Calculated properties

LAK with a full core hole on r2SCAN geometries predicts that an O atom (neighbours Ga at 1.79 Å (which has 4 O), Zn at 1.91 Å (4 O), Zn at 1.93 Å (4 O)) in a-InGaZnO₄ (defect-free, quenched sample 5, 1 eV broadening, energy scale calibrated to ZnO's measured peak) (remark: such values missed their lab check; a learned potential made the glass) has an onset of the O K-edge absorption (where the cross-section reaches 0.25 Mb) of 531.99 eV, a centroid of the O K-edge absorption (over 528 to 548 eV) of 538.52 eV, a peak energy of the O K-edge absorption (1st of 3 peaks) of 533.4 eV, a peak energy of the O K-edge absorption (2nd of 3 peaks) of 535.7 eV and a peak energy of the O K-edge absorption (3rd of 3 peaks) of 537.6 eV.
r2SCAN gives a Zn atom (bonded to 4 O; to 5 O without the defect; 2.45 Å from the defect) at an O vacancy (charge +2; the missing O was bonded to 2 In and 2 Zn; nearest metals Zn at 1.8 Å, Zn at 2.4 Å, In at 2.6 Å, Zn at 2.6 Å and In at 2.7 Å) in amorphous In-Zn oxide (In:Zn = 1:3) (remark: such values missed their lab check; a learned potential made the glass) a quadrupole coupling C_Q of ⁶⁷Zn of 21.5 MHz and a field-gradient asymmetry η of 0.46.
DD-PBE0 gives nitrogen substituting for oxygen in amorphous indium gallium oxide with In:Ga = 1:2 (at an O site originally bonded to Ga at 1.94 Å, Ga at 1.97 Å, In at 2.19 Å) (remark: a learned potential made the glass; not checked against measurements, and a related check on crystals missed; one site in one model) a reaction energy of filling the O vacancy (negative if favourable) (from ½N2, charge 0 when empty and -1 when filled, Fermi level at the conduction band minimum) of -0.21 eV and a reaction energy of filling the O vacancy (negative if favourable) (from ½N2, charge +2 when empty and -1 when filled, Fermi level at the conduction band minimum) of -0.37 eV.
RPBE//rev-vdW-DF2 gives SiICH₂CHCH₂* dissociation to SiCH₂CHCH₂* + I* on the NiSi(111) surface exposing both Ni and Si (remark: the surface itself rearranges; the saddle has no imaginary mode on a rigid slab) an activation barrier from the adsorbed reactant of 0.06 eV.
HSE06 at r2SCAN's lattice gives a nearest-neighbor Mg_Si–B_Si pair in α-quartz silica (charge 0, C1 symmetry, local vibrational mode: the 2nd highest of 4) (remark: its lab check passed, but had no case like this) a harmonic wavenumber of 1361 cm-1.
DD-r2SCAN gives Ag on Hf's site in monoclinic HfO2 [P21/c] (in its lowest form at each charge) (remark: not checked against measurements) a relaxation volume (charge -3, Fermi level at the valence band top) of 13.9 Å³, a relaxation volume (charge -3, Fermi level at the conduction band bottom) of 10.2 Å³, a slope of the formation energy with tensile biaxial strain in the (001) plane (charge -3, Fermi level at the valence band top) of -313 meV/% and a slope of the formation energy with tensile strain under uniaxial stress along [100] (charge -3, Fermi level at the valence band top) of -190 meV/%.
ωB97X-D3(BJ) gives the TaBr₅ + SiH₂Cl₂ → TaHBr₄ + SiHBrCl₂ ligand-exchange transition state in the gas phase (singlet path) a Si-Br distance (forming bond) of 2.41 Å and a Si-Br Mayer bond order (forming bond) of 0.77.
HSE06//r2SCAN+rVV10 predicts that Si0.5Ge0.5(100), with OH on each dimer's Si and H on its Ge, on alternate sides of the row, after replacing 2.4 OH per nm² by F (1.23 nm² cell) (remark: one random arrangement of the alloy; r2SCAN+rVV10 missed its lab check on level shifts) has a highest occupied level of the slab's upper half (relative to vacuum) of -5.64 eV and a lowest unoccupied level of the slab's upper half (relative to vacuum) of -3.92 eV.
r2SCAN-D4//ωB97X-D3(BJ) gives the dissociative attachment process e + ZrCl₂I → I⁻ + ZrCl₂ in the gas phase (remark: not checked against measurements) a thermochemical threshold energy at 0 K of 0.80 eV.
DD-PBE0 on HSE06 geometries gives a nearest-neighbor V_C–Ti_Si pair in 4H-silicon carbide (4H polytype, charge +1, spin 1/2, on the hexagonal site of C and the quasi-cubic site of Si, about Cs symmetry, nucleus: Ti with 3 C at 2.00 to 2.13 Å, part of the defect and with the most spin) (remark: not checked against measurements) a quadrupole coupling eQVzz/h of ⁴⁷Ti of 13.0 MHz.
ωB97M-V/SMD//B3LYP-D4 gives the aqueous cleavage of the Si-O bond of Si(OH)2(O⁻)-OSiH3 (a cluster model of SiO2 in an alkali) by water (3 further explicit waters, in pure water, associative path) (remark: this method missed its lab check) a gas-phase electronic part of the Gibbs energy barrier at 25 °C of 14.1 kJ/mol, a continuum solvation part of the Gibbs energy barrier at 25 °C of 33.3 kJ/mol, a zero-point part of the Gibbs energy barrier at 25 °C of -1.5 kJ/mol, a thermal enthalpy part of the Gibbs energy barrier at 25 °C of -3.4 kJ/mol and an entropic (-TΔS) part of the Gibbs energy barrier at 25 °C of 9.5 kJ/mol.
optB88-vdW//r2SCAN+rVV10 gives the reaction Hf(NMe2)4 → C8H23HfN4* + H* (by C-H scission; Hf(NMe2)4 = tetrakis(dimethylamido)hafnium) at a full inhibitor layer of pyridine (bound by pyridine → C5H4N* + H*; 3.8 per nm²) on clean (001) surface of C54-TiSi₂ (1.57 nm² cell) (remark: not checked against measurements; the slab has a lower form) a transition-state energy (relative to the separated reactants) of 1.47 eV, an activation barrier (from the adsorbed state) of 2.40 eV, a shift of the transition-state energy by the inhibitor (inhibited less uninhibited surface, each at its best site) of 3.78 eV and a reaction energy (from the separated reactants to the adsorbed products) of 0.55 eV.
r2SCAN predicts that Ti solute atom at the [11̄0]-axis Σ3 symmetric tilt CSL boundary on the (111) plane of bcc Mo (one solute atom per 0.69 nm²) (remark: not checked against measurements) has a free-surface segregation energy from a substitutional site in bulk Mo (negative if bound) (solute at its most stable site on either fracture surface) of -0.08 eV.
HSE06 predicts that an adatom of S on the S face on free-standing monolayer MoSSe (Janus 2H) (remark: such values missed their lab check) has a transition level above valence band (+1/0) of -0.22 eV, a transition level below conduction band (+1/0) of 2.33 eV and a transition level relative to the vacuum level (+1/0) of -6.29 eV.
transition-state theory on optB88-vdW//r2SCAN+rVV10 gives the reaction C2H2N3* + H2 → triazole + H* at a full inhibitor layer of 1,2,4-triazole (bound by triazole + OH* → C2H2N3* + H2O; 2.7 per nm²) on a-Al₂O₃ slab with 7.2 surface OH per nm² (1.11 nm² cell, gas at 10 Pa) (remark: r2SCAN+rVV10 missed its lab check on layers' densities and losses; one patch of a glass that a learned potential made; the slab has a lower form) a Arrhenius activation energy of the reaction from the adsorbed state (250 °C) of 2.65 eV, a log10 of the rate constant of the reaction from the adsorbed state in s⁻¹ (250 °C) of -13.7, a log10 of the reverse rate constant in s⁻¹ (250 °C) of 6.8, a Arrhenius activation energy of desorption of the gaseous product (250 °C) of 0.81 eV, a log10 of the rate constant of desorption of the gaseous product in s⁻¹ (250 °C) of 10.4 and a log10 of the reaction probability per collision (250 °C) of -28.1.
PBEsol on r2SCAN+rVV10 geometries gives a freestanding Hf₀.₅Zr₀.₅O₂ membrane with (010) faces and 6 cation layers, derived from the monoclinic P21/c polymorph (Hf and Zr in alternate planes, with 1 NH3 taken up on each face per 27 Å² cell) (remark: not checked against measurements) a surface energy (mean of both faces, relative to the crystal and free NH3 at 0 K) of 0.92 J/m2, an energy relative to the bulk monoclinic (P21/c) phase and free NH3 at 0 K of 253.9 meV per cation and an energy change from the bare film (per NH3 taken up, negative if favorable) of -0.791 eV.
r2SCAN+rVV10 predicts that an N atom (in C9H17N2Zr; bonded to 2 C and Zr, and to Ir of the surface; one of 2 alike) of reacted ZrCp(NMe2)3 (split into C9H17N2Zr (on Ir) and C2H6N (on Ir)) on clean Ir(111) (coverage 0.98 per nm²) (remark: other products may be lower) has a bond length N-C of 1.47 Å, a bond length N-Zr of 2.19 Å, a bond length N-Ir (to the surface) of 2.18 Å and a height above the adsorbate-free surface's top heavy atom of 2.3 Å.
HSE06 (relaxed in HSE06) predicts that interstitial hydrogen in amorphous indium gallium zinc oxide (In:Ga:Zn = 3:2:1) (mean over sites) (remark: a learned potential made the glass; probably too shallow; leaves out levels buried in the valence band, so may be too shallow) has a filled Kohn-Sham level of H relative to the conduction band minimum (charge -1) of -2.00 eV.
r2SCAN+rVV10 with spin–orbit coupling gives substitutional I on the Se site in freestanding InSe monolayer (remark: a shallow level, mostly set by the cell's size; depends on the cell's size; such values missed their lab check) a transition level above valence band (+1/0) of 1.68 eV, a transition level below conduction band (+1/0) of 0.36 eV and a transition level relative to the vacuum level (+1/0) of -4.56 eV.
LDA gives Mg-Si co-doped wurtzite AlN with 16.7% Mg and 16.7% Si on the cation sites (stress-free, one quasi-random Al32Mg8Si8N48 cell) a static permittivity perpendicular to c (at fixed strain) of 8.41 and a static permittivity along c (at fixed strain) of 9.78.
rev-vdW-DF2 predicts that supported Ag_3 cluster on bare β-phase Si₃N₄(0001) (lowest form found, unreacted with the surface) (remark: the same calculation in r2SCAN+rVV10 missed its lab check; the surface is metastable, as it has a lower form; the flat form isn't level) has a binding energy per atom against isolated adatoms (positive if bound) of 0.27 eV, an energy to detach one atom as an isolated adatom of 0.34 eV, an energy per atom relative to the bulk metal of 0.43 eV and a binding energy per atom against free atoms (positive if bound) of 2.33 eV.
ωB97M-V//r2SCAN+rVV10 predicts that the reaction O-H* + MoO2Cl2 → O-MoO2Cl* + HCl at a full inhibitor layer of (dimethylamino)trimethylsilane (bound by SiMe3(NMe2) + H* → SiC3H9* + C2H7N; 3.0 per nm²), less one molecule per cell, on hydroxylated m-ZrO₂(1̄11) with 4.5 bridging OH/nm² (1.33 nm² cell) (remark: not checked against measurements) has a reaction energy (from the separated reactants to the separated products) of -1.40 eV.
r2SCAN+rVV10 predicts that θ-TaN(0001), with a full layer of NH in the places of the next N (remark: an idealized termination) has a work function of 2.88 eV.
optB88-vdW//r2SCAN+rVV10 gives the reaction SiMe3(NMe2) → SiMe3* + NMe2* (SiMe3(NMe2) = (dimethylamino)trimethylsilane) on clean Cu(110) (1.08 nm² cell) (remark: not checked against measurements) a reaction energy (from the separated reactants to the adsorbed products) of -0.82 eV.